{"formula": "Al3Hf", "sg": "I4/mmm", "case": "randomly placed Hf vacancies, D022 structure, 6.2 per 100 lattice sites, or 25% of the Hf sites", "xc": "r2SCAN on PBEsol geometries", "approximate Hf share of the projected DOS at the Fermi level [%]": 66, "approximate Al share of the projected DOS at the Fermi level [%]": 34}
{"formula": "cobalt silicide (CoSi)", "sg": "P2_13", "case": "chemical (antisite) disorder, long-range order parameter 0.50, where 1 is ordered and 0 random, begun with parallel moments", "xc": "DFT (PBEsol)", "remark": "the lattice partly rebuilt itself on relaxing; a cell changed shape, which a film might not allow; not fully relaxed", "approximate Co share of the projected DOS at the Fermi level [%]": 94, "approximate Si share of the projected DOS at the Fermi level [%]": 6}
{"formula": "intermetallic Ru2Al3", "sg": "I4/mmm", "case": "randomly distributed O interstitials, 6.0 per 100 lattice sites", "xc": "r2SCAN on PBEsol geometries", "remark": "a cell changed shape, which a film might not allow", "approximate Al share of the projected DOS at the Fermi level [%]": 6, "approximate Ru share of the projected DOS at the Fermi level [%]": 92, "approximate O share of the projected DOS at the Fermi level [%]": 2}
{"formula": "amorphous ZrN (a-ZrN)", "case": "melt-quenched", "xc": "r2SCAN on PBEsol geometries", "remark": "a learned potential made the glass", "approximate Zr contribution to the projected density of states at the Fermi level [%]": 85, "approximate N contribution to the projected density of states at the Fermi level [%]": 15}
{"formula": "tungsten silicide (WSi2)", "sg": "I4/mmm", "case": "P randomly substituted for Si, 12.2 per 100 lattice sites, or 18% of the Si sites", "xc": "r2SCAN on PBEsol geometries", "approximate W share of the projected DOS at the Fermi level [%]": 68, "approximate Si share of the projected DOS at the Fermi level [%]": 23, "approximate P share of the projected DOS at the Fermi level [%]": 9}
{"formula": "nickel silicide (NiSi)", "sg": "Pnma", "case": "chemical (antisite) disorder, long-range order parameter 0.90, where 1 is ordered and 0 random", "xc": "r2SCAN on PBEsol geometries", "approximate Ni share of the projected DOS at the Fermi level [%]": 82, "approximate Si share of the projected DOS at the Fermi level [%]": 18}
{"formula": "Ir", "sg": "Fm-3m", "case": "Al randomly substituted for Ir, 2.9 per 100 lattice sites", "xc": "r2SCAN on PBEsol geometries", "approximate Ir share of the projected DOS at the Fermi level [%]": 100, "approximate Al share of the projected DOS at the Fermi level [%]": 0.0}
{"formula": "Ti", "sg": "P6_3/mmc", "case": "randomly distributed H interstitials, 3.1 per 100 lattice sites", "xc": "r2SCAN on PBEsol geometries", "approximate Ti share of the projected DOS at the Fermi level [%]": 100, "approximate H share of the projected DOS at the Fermi level [%]": 0.0}
{"formula": "intermetallic Al5Mo", "sg": "R-3c", "case": "Mo randomly substituted for Al, 6.2 per 100 lattice sites, or 8% of the Al sites", "xc": "r2SCAN on PBEsol geometries", "approximate Al share of the projected DOS at the Fermi level [%]": 15, "approximate Mo share of the projected DOS at the Fermi level [%]": 85}
{"formula": "rhodium silicide (RhSi)", "sg": "Pnma", "case": "Rh randomly substituted for Si, 6.0 per 100 lattice sites, or 12% of the Si sites", "xc": "r2SCAN on PBEsol geometries", "remark": "many defects may have changed form on relaxing; a cell changed shape, which a film might not allow", "approximate Si share of the projected DOS at the Fermi level [%]": 7, "approximate Rh share of the projected DOS at the Fermi level [%]": 93}
{"formula": "MoSi2", "sg": "I4/mmm", "case": "randomly placed Si vacancies, 12.2 per 100 lattice sites, or 18% of the Si sites", "xc": "r2SCAN on PBEsol geometries", "remark": "the lattice partly rebuilt itself on relaxing; a cell changed shape, which a film might not allow; not fully relaxed", "approximate Mo share of the projected DOS at the Fermi level [%]": 90, "approximate Si share of the projected DOS at the Fermi level [%]": 10}
{"formula": "intermetallic RhAl", "sg": "Pm-3m", "case": "randomly distributed N interstitials, 6.1 per 100 lattice sites", "xc": "r2SCAN on PBEsol geometries", "remark": "a cell changed shape, which a film might not allow; not fully relaxed", "approximate Rh share of the projected DOS at the Fermi level [%]": 93, "approximate Al share of the projected DOS at the Fermi level [%]": 3, "approximate N share of the projected DOS at the Fermi level [%]": 4}
{"formula": "TaSi2", "sg": "P6222", "case": "randomly placed Si vacancies, 5.8 per 100 lattice sites, or 9% of the Si sites", "xc": "r2SCAN on PBEsol geometries", "approximate Ta share of the projected DOS at the Fermi level [%]": 84, "approximate Si share of the projected DOS at the Fermi level [%]": 16}
{"formula": "tungsten nitride (W2N)", "sg": "I4_1/amd", "case": "randomly distributed N vacancies, 12.0 per 100 lattice sites, or 36% of the N sites", "xc": "r2SCAN on PBEsol geometries", "approximate W share of the projected DOS at the Fermi level [%]": 97, "approximate N share of the projected DOS at the Fermi level [%]": 3}
{"formula": "intermetallic NiAl", "sg": "Pm-3m", "case": "randomly distributed Ni vacancies, 6.1 per 100 lattice sites, or 12% of the Ni sites", "xc": "r2SCAN on PBEsol geometries", "approximate Ni share of the projected DOS at the Fermi level [%]": 90, "approximate Al share of the projected DOS at the Fermi level [%]": 10}
{"formula": "intermetallic Ni2Al3", "sg": "P-3m1", "case": "chemical (antisite) disorder, long-range order parameter 0.00, where 1 is ordered and 0 random", "xc": "r2SCAN on PBEsol geometries", "remark": "the lattice partly rebuilt itself on relaxing; a cell changed shape, which a film might not allow", "approximate Al share of the projected DOS at the Fermi level [%]": 16, "approximate Ni share of the projected DOS at the Fermi level [%]": 84}
{"formula": "Mo", "sg": "Im-3m", "case": "randomly distributed H interstitials, 3.0 per 100 lattice sites", "xc": "r2SCAN on PBEsol geometries", "approximate Mo share of the projected DOS at the Fermi level [%]": 100, "approximate H share of the projected DOS at the Fermi level [%]": 0.0}
{"formula": "intermetallic RuAl", "sg": "Pm-3m", "case": "randomly distributed H interstitials, 11.8 per 100 lattice sites", "xc": "r2SCAN on PBEsol geometries", "approximate Ru share of the projected DOS at the Fermi level [%]": 100, "approximate Al share of the projected DOS at the Fermi level [%]": 0.0, "approximate H share of the projected DOS at the Fermi level [%]": 0.0}
{"formula": "Al", "sg": "Fm-3m", "case": "randomly distributed N interstitials, 5.8 per 100 lattice sites", "xc": "r2SCAN on PBEsol geometries", "approximate Al share of the projected DOS at the Fermi level [%]": 93, "approximate N share of the projected DOS at the Fermi level [%]": 7}
{"formula": "Cu", "sg": "Fm-3m", "case": "Al randomly substituted for Cu, 5.8 per 100 lattice sites", "xc": "r2SCAN on PBEsol geometries", "approximate Cu share of the projected DOS at the Fermi level [%]": 98, "approximate Al share of the projected DOS at the Fermi level [%]": 2}
{"formula": "titanium silicide (TiSi2)", "sg": "Cmcm", "case": "randomly distributed O interstitials, 12.1 per 100 lattice sites", "xc": "r2SCAN on PBEsol geometries", "remark": "a cell changed shape, which a film might not allow", "approximate Ti share of the projected DOS at the Fermi level [%]": 77, "approximate Si share of the projected DOS at the Fermi level [%]": 20, "approximate O share of the projected DOS at the Fermi level [%]": 3}
{"formula": "amorphous CuAl (a-CuAl)", "case": "melt-quenched", "xc": "r2SCAN on PBEsol geometries", "remark": "a learned potential made the glass", "approximate Cu contribution to the projected density of states at the Fermi level [%]": 73, "approximate Al contribution to the projected density of states at the Fermi level [%]": 27}
{"formula": "Ta", "sg": "Im-3m", "case": "randomly distributed N interstitials, 3.0 per 100 lattice sites", "xc": "r2SCAN on PBEsol geometries", "approximate Ta share of the projected DOS at the Fermi level [%]": 100, "approximate N share of the projected DOS at the Fermi level [%]": 0.0}
{"formula": "Ru", "sg": "P6_3/mmc", "case": "randomly distributed C interstitials, 3.1 per 100 lattice sites", "xc": "r2SCAN on PBEsol geometries", "approximate Ru share of the projected DOS at the Fermi level [%]": 100, "approximate C share of the projected DOS at the Fermi level [%]": 0.0}